Task: estimate the r2SCAN+rVV10 result for monoclinic MgPd5P4 (P2/c).
Answer: volume 16.2 Å³/atom

Q: What does r2SCAN+rVV10 give for the (2-1-16) surface plane of rhombohedral HgReCl6 (R-3)?
A: The surface energy is 0.30 J/m2.

Task: estimate the r2SCAN+DMFT at 600 K with a fixed double counting result for cubic NbFe2 (Fd-3m) (double counting: fixed, bands: r2scan, kelvin: 600).
Answer: magnetic ions' share of the states at the poorer edge of the gap by DMFT, taken as 0 if there is no gap or a wide band sets it 0.00 %

Q: What does DFT-r2SCAN give for tetragonal Ta3Mn3C (P4/mmm)?
A: The volume is 13.4 Å³/atom.

Q: What does DFT-r2SCAN give for tetragonal ScVGe (P4/nmm)?
A: The bulk modulus is 121 GPa.

Q: What does DFT-r2SCAN give for trigonal Mg3B2I12 (P-3)?
A: The volume is 39.8 Å³/atom.

Task: estimate the r2SCANh result for trigonal CoCr4Te8 (P-3m1).
Answer: calculated band gap 0.00 eV

Task: estimate the DFT-r2SCAN result for tetragonal Fe5GaAl4 (P4/mmm).
Answer: magnetic moment 0.00 μB/atom